Computed values

NiCo3RuSi10 [Cm] | r2SCAN+rVV10 | density of electronic states g(E) within roughly 0.4 eV on either side of the Fermi level: 0.325 states/eV per atom
BN, sheet, +1.2% uniaxial strain along a shortest lattice vector | non-SCC DFTB+LJ (tight binding) | lowest Γ-point phonon frequency excluding acoustic modes (imaginary reported as negative): 708.8 1/cm
VYAs2 [P4/mmm], (001) biaxial strain, ε = +1.5% | DFT-PBEsol | density of electronic states g(E) within roughly 0.4 eV on either side of the Fermi level: 0.793 states/eV per atom | largest single-site spin moment (m_max): 1.954 Bohr magnetons | total energy per atom referenced to zero strain: 6.321 meV atom⁻¹ | average in-plane stress (tensile positive): 3.292 GPa
Ti2SrBaO6 [P4/mmm] | MACE-MPA-0 (machine-learned potential) | cell volume per atom: 12.7 Å³/atom